carbon interstitial at the asymmetric Σ33 grain boundary (-2 -13 5)/(-3 -3 2) in body-centered cubic molybdenum, 33.6° misorientation, site ranked 72 of 76 from the most stable by a learned potential, 0.72 solute atoms per nm²; PBEsol + Landauer transport (remark: the same calculation in r2SCAN missed its lab check on pure metals' clean boundaries); change in specific resistance relative to the clean grain boundary: 0.023 fΩ m²; specific resistance: 0.836 fΩ m²; mean electron reflectance with the (-2 -13 5) grain as the incident side: 51.6 %; mean electron reflectance with the (-3 -3 2) grain as the incident side: 50.8 %; conductance per area from the Landauer formula: 0.6122 ×10¹⁵ S/m²
Ag-decorated Σ11 (332)[1-10] STGB of FCC Cu, substituting for Cu, 0.83 solute atoms per nm²; PBEsol + Landauer transport (remark: the same calculation in r2SCAN missed its lab check on pure metals' clean boundaries; may not be converged); change in specific resistance relative to the clean grain boundary: 0.003 fΩ m²; specific resistance: 0.185 fΩ m²; average reflection probability R: 17.2 %; conductance per area from the Landauer formula: 0.9294 ×10¹⁵ S/m²